First-principles data

formula & system & theory & remark & O 1s XPS binding energy referred to the vacuum level of the surface before adsorption and calibrated to a single measured peak [eV] & ΔBE(O 1s) vs. the substrate peak [eV] \\
\hline
(101) face of alpha-cristobalite SiO2 carrying 4.9 hydroxyls per square nanometre as single silanols & O atom (in a molecule with no bond to the surface; bonded to C; accepting 2 H bonds from O) of intact adsorbed CF3COOH, surface coverage 0.61 nm⁻² & HSE06 ΔSCF on r²SCAN+rVV10 geometries & its lab check passed, but had no case like this & 538.90 & 0.95 \\